According to HSE06 hybrid DFT, Ga_Pt (next to 3 Pt and 3 Te) in mitrofanovite Pt3Te4 (1 out of 12) has a density of states within about 0.4 eV of the Fermi level of 0.279 states/eV per atom.

According to HSE06+D3, a freestanding sheet of Ag2TeI6 [P-31m, #162] (1 monolayer) has a cleavage energy of 0.13 J/m2.

According to MACE-MPA-0 (machine-learned potential), SrCa2Pd2 [P4/mbm, #127] has a volume of 27.4 Å³/atom.

According to HSE06 hybrid DFT, Ni_Mn (site 1 of 2) in YScMn2CSi2 [Cm, #8] (1 out of 8) (remark: doubtful: it includes the strain energy of another functional's geometry) has a substitution energy of -1.04 eV.

At the r2SCAN+SOC level, Ta_Sc in ScTe [P63/mmc, #194] (1 out of 16) shows a density of states within about 0.4 eV of the Fermi level of 0.676 states/eV per atom.

According to rVV10, Al_Sb in Sb2Se2Te [R-3m, #166] (1 out of 26) has a substitution energy of -0.78 eV.

At the DFT (PBEsol) level, Ba2Rh(101) [P42/mnm, #136] (7.7 Å thin film) shows a surface energy of 0.45 J/m2.

According to DFT (PBEsol), neutral V_Au (site 1 of 2) in Au4In10Bi [P-1, #2] (simulation box of 30 atoms) has a density of states within about 0.4 eV of the Fermi level of 0.395 states/eV per atom.

At the r2SCAN meta-GGA level, Si_C in cubic TaC (1 out of 27) shows a substitution energy of 3.98 eV.

At the HSE06 hybrid DFT level, CdBiS2Cl(110) [C2/m, #12] (11.3 Å thin film) shows a theoretical smallest direct gap of 2.978 eV.

According to SCAN, Na5AuBr3Cl [Cm] (remark: doubtful: it includes the strain energy of another functional's geometry) has an energy of mixing from Na5AuCl4 and Na5AuBr4 in the C2/m structure of 2.835 meV/atom.

At the optPBE-vdW level, a neutral Cu-on-Ag antisite in Sc4Pt2AgCu [R-3m] (32-atom cell) shows a density of states within about 0.4 eV of the Fermi level of 0.722 states/eV per atom.

According to SevenNet-0 (machine-learned potential), a neutral Ge vacancy (site 2 of 2) in Si2CGe [Pmc21] (32-atom cell, from the pure elements) (remark: doubtful: it relaxed to a cell whose proportions differ from the given one's by over 8%) has a formation energy of 0.35 eV.

At the HISS+SOC level, Cs2RuO2Cl4(100) [I4/mmm, #139] (7.2 Å thin film) shows an electron affinity of 4.36 eV.

According to r2SCAN meta-GGA, neutral V_Mg (next to 3 Se and 1 Te) in MgCd2SeTe2 [P3m1, #156] (simulation box of 36 atoms) has a theoretical widest gap near the Fermi level of 1.031 eV and a theoretical gap between filled and empty levels of 0.000 eV.

According to MS1, neutral v_Cl (next to 2 Mg and 1 V) in MgV2Cl6 [C2/m, #12] (pure-element reservoirs, 27-atom supercell) (remark: not the ground state; doubtful: it includes the strain energy of another functional's geometry) has a formation energy of 4.18 eV.